Simulation summary

## 4H-SiC, Mg-O pair (Mg_Si–O_C), 4H polytype, charge -1, spin 1/2, on the hexagonal site of C and the quasi-cubic site of Si, about Cs symmetry, nucleus: O with 2 Si at 1.75 Å and 1 Mg at 2.05 Å, part of the defect, 2.59 Å from the atom with the most spin
DD-PBE0 on HSE06 geometries results
a_iso(¹⁷O): -52.8 MHz
electron–nuclear dipolar coupling constant T for ¹⁷O (A∥ = A_iso + 2T): -2.95 MHz
C_Q(¹⁷O): -4.74 MHz
atomic spin population (Voronoi partitioning): 0.032 electrons

## cubic In₂O₃, Mg-Zr pair (Mg_In–Zr_In), in its lowest form at each charge
DFT-HSE06 results
remark: the supercell may bias an open shell's anisotropy; not checked against measurements
formation energy relative to the unstrained crystal at -1.5% hydrostatic volume strain, charge +1, Fermi energy at the valence band edge: -69 meV
formation energy relative to the unstrained crystal at +1.5% hydrostatic volume strain, charge +1, Fermi energy at the valence band edge: 61 meV
change in defect formation energy at -2% biaxial strain in the (001) plane, most favorable orientation, charge state +1, Fermi level at the VBM: -176 meV
change in defect formation energy at +2% biaxial strain in the (001) plane, most favorable orientation, charge state +1, Fermi level at the VBM: 43 meV
change in defect formation energy at -1% strain under uniaxial stress along [110] for charge state +1, most favorable orientation, Fermi level at the VBM: -37 meV
change in defect formation energy at +1% strain under uniaxial stress along [110] for charge state +1, most favorable orientation, Fermi level at the VBM: 0 meV

## the reaction Ru(chd)(CO)3* → Ru(CO)3* + chd* on Al-terminated RuAl(100) precovered with 4.3 C2H5 per nm², 1.61 nm² cell, chd: 1,3-cyclohexadiene
rev-vdW-DF2 results
remark: this method missed its lab check on clean surfaces' barriers
energy barrier for the surface reaction from the adsorbed initial state: 0.85 eV

## hydroxylated anatase TiO₂(001) surface (4.7 terminal OH/nm²), surface O atom (bonded to H and Ti, and to Mo of the adsorbate; donating an H bond to O; 0.1 Å above the adsorbate-free surface's top heavy atom) beside intact adsorbed MoOCl4, coverage 0.78 per nm²
r2SCAN ΔSCF on r2SCAN+rVV10 geometries results
remark: its lab check passed, but had no case like this; the real surface's full reconstruction is left out
O 1s core-level binding energy (CLBE, from the surface's pre-adsorption vacuum level, aligned to one measured peak): 536.54 eV
ΔBE(O 1s) vs. the substrate peak: 0.88 eV
O 1s CLS in the initial-state approximation, relative to the substrate peak: 0.00 eV
core-hole screening contribution to the O 1s BE shift relative to the substrate signal: 0.88 eV

## amorphous oxide of In and Zn in the atomic ratio 1:5, O atom (neighbours Zn at 1.95 Å (which has 4 O), Zn at 2.01 Å (4 O), Zn at 2.01 Å (4 O), In at 2.19 Å (5 O)), defect-free, quenched sample 2, 1 eV broadening, energy scale calibrated to ZnO's measured peak
LAK with a full core hole on r2SCAN geometries results
remark: not checked against measurements; a learned potential made the glass
O K-edge XANES peak height (absolute cross section, peak 1 of 4): 0.93 Mb
O K-edge absorption cross section at the 2nd of 4 peaks: 0.86 Mb
O K-edge absorption cross section at the 3rd of 4 peaks: 0.48 Mb
σ_peak (O K-edge, peak 4 of 4): 0.43 Mb

## splitting of surface-bound HCOOH into surface-bound COOH and one hydrogen adatom on rhodium (111) precovered with methylcyclopentadienyl at an areal density of 1.9 nm⁻², 1.57 nm² cell
RPBE//rev-vdW-DF2 results
remark: the clean surface's cell may differ in width; the clean surface's value is doubtful
TS energy shift, covered minus clean surface, gas-referenced: 0.06 eV

## thermal ALD of W on W(110) from WH2Cp2, then NH3, then H2, doses: 10 Pa for 2 s then 100 Pa for 10 s then 100 Pa for 10 s, with 5 s purges
a mean-field microkinetic model on optB88-vdW//rev-vdW-DF2 (worse than guessing on published processes) results
remark: this model missed its lab check; the precursor already loosens a ligand as it lands; the model has no sink for the precursor's carbon, so any that stays limits growth; saturation is unsure, as dense layers rebuild the surface; no growth of W, with solid C favoured; that may be false, as this functional puts deposition too far uphill
net GPC (W, 100 °C): 0.00 atoms/nm²
net GPC (W, 200 °C): 0.00 atoms/nm²

## the first transition state in the aqueous cleavage of the Si-O bond of Si(OH)3-OGe(OH)3 (a cluster model of SiGe's oxide) by water (helped by NH3), 3 further explicit waters, etchant at 1 mol/L, associative path; at this point: Si-O forms and H transfer
B3LYP-D4/C-PCM results
length of the Si–O bond to the leaving group: 1.634 Å
imaginary frequency magnitude: 770 1/cm
bond-forming Si–O distance: 2.174 Å
entering group–reaction centre–leaving group angle: 83 deg

## NbN/o-Hf₀.₅Zr₀.₅O₂/NbN stack in short circuit ((001)-oriented Pca2_1 film, Nb-terminated (111) electrodes), 8 cation planes thick, ordered alloy, rock-salt NbN strained to fit the film, abrupt single-domain model, polarization counted from cubic fluorite, polarized from bottom to top, with one O moved from the film's outermost layer into the electrode at the bottom interface, one per 79 Å², neutral cell
spin-polarized r2SCAN+rVV10 on geometries relaxed without spin results
remark: the same calculation in r2SCAN+rVV10 missed its lab check; an electrode reconstructed; the defect may be spread over several sites
O transfer energy from the film into the electrode: 0.62 eV

## reaction HF* → F* + H* on Ru/Si-terminated CsCl-type RuSi(110) precovered with 14.4 F per nm², 0.97 nm² cell
optB88-vdW//rev-vdW-DF2 results
remark: the same calculation in rev-vdW-DF2 missed its lab check on clean surfaces' barriers; the surface itself rearranges; the layer rearranges into a lower form than its reference; an adsorbed state may be short-lived; the layer has a lower arrangement that the search missed; counts from the reactant's rearranged layer; the search may have missed a lower arrangement of the layer; may include a further rebuilding of the surface; the layer is metastable
energy barrier for the surface reaction from the adsorbed initial state: 1.59 eV

## α-cristobalite SiO₂(101) with a single-silanol density of 4.9 nm⁻², band of the C-H stretch of CH3 bonded to N (the lower in wavenumber of 2 such; one mode per cell) at the reacting site after the step La-O-H* + Hf(NMe2)4 → La-O-Hf(NMe2)3* + HNMe2 (earlier: LaCp3 binds at O-H and loses Cp as CpH, then H2O replaces the grafted group's Cp with OH, releasing CpH (twice)), 1.6 nm² cell
rev-vdW-DF2 results
remark: such values missed their lab check in r2SCAN+rVV10; other bonds also changed, which the equation doesn't show; the product may have lower forms
harmonic frequency: 2828 1/cm

## a-HfO₂ (6.7 OH/nm²), reaction O-AlCl2* + H2O → O-AlCl(OH)* + HCl (co-reactant's ligand exchange; following O-H* + AlCl3 → O-AlCl2* + HCl; the grafted Al is bonded to one O and one OH of the surface), 1.19 nm² cell
HSE06-D3(BJ)//r2SCAN+rVV10 results
remark: one patch of a glass that a learned potential made
calculated gap between the highest occupied and lowest unoccupied levels of the unreacted thin slab (surface states included): 5.34 eV
ε_HOMO of the starting slab relative to the vacuum level: -7.33 eV
vacuum-aligned lowest empty level of the slab before the surface reaction: -1.99 eV
calculated thin-slab E_g including surface states after reaction and desorption of any gaseous byproduct: 5.33 eV
post-reaction HOMO level of the slab relative to E_vac (any gaseous by-product removed): -6.88 eV
lowest unoccupied eigenvalue of the final-state slab (E_vac = 0, any gas-phase product removed): -1.55 eV

## TS of the protolysis Zr(NH₂)Cl₃(g) + NH₃(g) → Zr(NH₂)₂Cl₂(g) + HCl(g), singlet path
ωB97X-D3(BJ) results
breaking Zr–Cl bond length: 3.04 Å
Mayer bond order of the breaking Zr–Cl bond: 0.25
breaking H–N bond length: 1.94 Å
Mayer bond order of the breaking H–N bond: 0.07
r(Zr–N) for the bond being formed: 2.07 Å
Mayer bond order of the forming Zr-N bond: 0.94

## hydroxylated wz-ZnO(0001) (5.6 μ-OH nm⁻²), surface Zn atom (bonded to H and 3 O; 1.1 Å below the adsorbate-free surface's top heavy atom) beside reacted SiH3(NiPr2) (split into C6H16NSi (on O) and H (on Zn)), coverage 0.92 per nm²
HSE06 ΔSCF on r2SCAN+rVV10 geometries results
remark: its lab check passed, but had no case like this; the slab has an unscreened polarization field; the slab's own field lowers the top's lines by roughly 0.2 eV against the substrate's; other products may be lower
ΔBE(Zn 2p3/2) vs. the substrate peak: -0.03 eV

## alpha-quartz GeO2 in P3121, Pt on Ge's site, with the pure elements as reservoirs
DFT-HSE06 results
remark: not converged with the cell's size; a hybrid suits this metal reservoir poorly; not checked against measurements
formation energy E_f of the defect with charge +4 for a Fermi level at the top of the valence band: 3.21 eV

## the reaction CH3CH2I* → CH3CHI* + H* on Mo(110) precovered with 5.3 Br per nm², 1.12 nm² cell
rev-vdW-DF2 results
remark: this method missed its lab check on clean surfaces' barriers; the layer rearranges into a higher form than its reference, and a lower one may exist; the path may rise further; any barrier to entering the layer is left out; only an estimate, as no saddle converged; further bonds break past the saddle; the top lies below the separated reactants or products
TS energy vs. gas-phase reactant: -0.60 eV

## F at an O vacancy near the interface of amorphous Al₂O₃ with SnO(001), 1.1 Å into the amorphous Al2O3 from interface 1
HISS results
remark: one site in one model; not checked against measurements
passivation energy referenced to molecular F₂ (negative = exothermic, E_F at mid-gap of SnO): -6.12 eV
ΔE_pass for HF → 1/2 H₂ passivation (exothermic < 0), E_F at midgap of SnO: -3.08 eV

## alpha-Al₂O₃ in R3̄c, Zr-H pair (Zr_Al–Hᵢ), charge -1, spin 1/2, about C1 symmetry, nucleus: O with 4 Al at 1.85 to 1.99 Å, 3.21 Å from the atom with the most spin
r2SCAN on HSE06 geometries results
C_Q(¹⁷O): 2.24 MHz
atomic spin population (Voronoi partitioning): 0.013 electrons

## amorphous 1:3:2 indium-gallium-zinc oxide, O atom (bonded to 1 In and 2 Ga at 1.86 to 2.24 Å), defect-free, quenched sample 8
r2SCAN with semicore states results
remark: such values missed their lab check; a learned potential made the glass
¹⁷O NMR quadrupolar coupling parameter C_Q: 3.69 MHz

## ScAl in Pm-3m, In migration by the vacancy mechanism, on Al's site, paired with a vacancy of Al, rich limits set by the pure elements or spontaneous vacancies, ignoring other compounds
DFT-r2SCAN results
remark: this method missed its lab check; an upper bound; diffusion in real samples may be far faster
diffusion activation energy at the equilibrium vacancy concentration under Sc-rich conditions: 3.12 eV
diffusion activation energy at the equilibrium vacancy concentration under Al-rich conditions: 4.11 eV

## zinc-blende GaP in F-43m, Be on Ga's site, with the pure elements as reservoirs
DFT-HSE06 results
remark: not checked against measurements
defect formation energy at mid-gap: 0.16 eV
ground-state defect charge for E_F − E_V = E_g/2: -1 e
formation energy E_f of the defect with charge -1 for a Fermi level at the top of the valence band: 1.29 eV

## amorphous oxide of Ga and Zn in the atomic ratio 5:1, Ga atom (bonded to 4 O and 1 H; to 6 O without the defect; 2.13 Å from the defect) at an O vacancy holding one H (charge +1; as H on metal; the missing O was bonded to 3 Ga; nearest metals Ga at 1.8 Å, Ga at 2.3 Å, Ga at 3.1 Å, Zn at 3.1 Å and Ga at 3.5 Å)
DFT-r2SCAN results
remark: not checked against measurements; a learned potential made the glass; without the cell's charged background, about 0.2 eV higher per unit of positive charge; with the core hole its sign may differ
initial-state contribution to the Ga 1s binding energy shift from the average over Ga atoms in the defect-free film: 0.15 eV
initial-state Ga 1s core-level binding energy shift relative to the same atom in the defect-free structure: 0.10 eV

## amorphous 2:3:1 indium-gallium-zinc oxide, Ga atom (bonded to 4 O; 2.78 Å from the defect) at interstitial H (charge -1; as a hydroxyl; nearest metals Ga at 2.6 Å, Ga at 2.6 Å, Ga at 2.8 Å, Ga at 3.4 Å and Zn at 3.4 Å)
DFT-r2SCAN results
remark: not checked against measurements; a learned potential made the glass; it may ionize in a larger cell; metals trap two of the electrons, and in HSE06 such forms are almost never as stable as charge +1; without the cell's charged background, about 0.2 eV higher per unit of positive charge; with the core hole its sign may differ
initial-state contribution to the Ga 1s binding energy shift from the average over Ga atoms in the defect-free film: 0.06 eV
initial-state Ga 1s core-level binding energy shift relative to the same atom in the defect-free structure: -0.08 eV

## the reaction Zr(CH3O)(MeCp)2(CH3)* → Zr(cyclo[C(CH3)CHCCHCH])(CH3O)(MeCp)(CH3)* + H* on Al-terminated D023-ZrAl3(110)
harmonic transition-state theory on r2SCAN+rVV10//rev-vdW-DF2 results
remark: the same calculation in rev-vdW-DF2 missed its lab check on barriers
log10 of the forward rate constant in s⁻¹ at 200 °C: 4.8
log10 of the forward rate constant in s⁻¹ at 300 °C: 6.2
log10 of the forward rate constant in s⁻¹ at 400 °C: 7.3
300 °C reverse rate constant per site at unit coverages, log10(k/s⁻¹): 1.7
log10 of the reaction probability per incident gas molecule at 300 °C: -2.0

## reaction 2 Co(acac)2(g) + 7 Si2Cl6(g) → Co2Si(s) + 13 SiCl2(g) + 6 C2H2(g) + 8 CO(g) + 16 HCl(g), acac: acetylacetonate
RPBE//rev-vdW-DF2 results
remark: this method missed its lab check, putting depositions too far uphill
reaction energy (electronic): 48.67 eV
ΔG_rxn (200 °C, each gas at 1 bar): 19.50 eV
ΔG_rxn (300 °C, each gas at 1 bar): 14.19 eV
ΔG_rxn (400 °C, each gas at 1 bar): 8.90 eV

## HfO2/SiO2 on Si0.75Ge0.25(001) strained to Si, added Cl atom (bonded to 1 Si at 2.07 Å; 1.5 Å into the amorphous SiO2 from the Si0.75Ge0.25/SiO2 interface at the channel's upper face) at a Si dangling bond (backed by two Si and one Ge) with added Cl (charge 0; 0.5 Å into the amorphous SiO2 from the Si0.75Ge0.25/SiO2 interface at the channel's upper face) in a stack
PBEsol ΔSCF on HSE06 geometries results
remark: atoms' shifts narrowly missed their lab check; one small model of the interface; the alloy is an ordered stand-in
Cl 2p3/2 core-level energy below the Si₀.₇₅Ge₀.₂₅ valence band maximum, with one-point calibration to experiment: 199.03 eV

## diffusion of the pair of substitutional As and a vacancy on Si sites along the (110) twin boundary in MnP-type NiSi
RPBE results
remark: not checked against measurements
E_segr vs the same defect in bulk NiSi (<0 = bound): -0.69 eV

## P21/c monoclinic phase of HfO₂ with Sr dopants on 6.25% of cation sites and Mo co-dopants on 6.25%, stress-free, one quasi-random Hf28Sr2Mo2O64 cell
r2SCAN+rVV10 results
unit-cell angle β: 98.9 deg
V/N_cation: 34.68 Å^3

## polar orthorhombic (Pca21) HfO₂ with Y on 6.25% of the cation sites and compensating vacancies on 1.56% of the O sites, (111) film at -1% biaxial strain, one quasi-random Hf30Y2O63 cell, uniform polarization reversal through the tetragonal structure
DFT (LDA) results
remark: not checked against measurements
activation barrier for ferroelectric switching: 59.1 meV per formula unit
total energy change on polarization reversal with the dopant configuration frozen: 17.8 meV per formula unit
P_s = ΔP/2 along the c axis: 53.4 μC cm⁻²

## AlN(0001), with three F for every four top Al atoms, Si atom (bonded to 3 C and Cl) of intact adsorbed SiMe3Cl, coverage 1.00 per nm²
r2SCAN+rVV10 results
remark: the slab has an unscreened polarization field; at best metastable, as a reacted form is lower; a bond of the surface opens
smallest bond length d(Si–C): 1.84 Å
d_max(Si–C): 1.87 Å
bond length d(Si-Cl): 2.15 Å
height along the surface normal, measured from the adsorbate-free slab's topmost heavy atom: 1.2 Å

## (2×1)-reconstructed Si(100) surface with each dimer atom capped by a single Cl, etch step ClF(g) → Cl (on the site's neighbour Si and a further Si) + F (on the site's own Si), with the surface's Si-Si parted, and Si-Cl formed (the first reaction of ClF near the Si-Si dimer bond of (*Si)2(*SiCl)SiCl), 1.18 nm² cell
r2SCAN+rVV10 results
remark: not checked against measurements
energy change on adsorption of the intact reactant (negative if bound): -0.21 eV

## cubic Sc2O3 in Ia-3, Al on Sc's site next to interstitial H, charge +1, C1 symmetry, local vibrational mode: the highest of 3, mainly a stretch of O-H
DFT-r2SCAN results
remark: rough, as the stretch pulls hard on its neighbours
harmonic vibrational frequency: 3217 1/cm
ω_harm (defect H → D): 2344 1/cm
¹⁸O-labelled mode wavenumber in the harmonic approximation (label replacing one ¹⁶O at 0.99 Å from the H of the defect): 3207 1/cm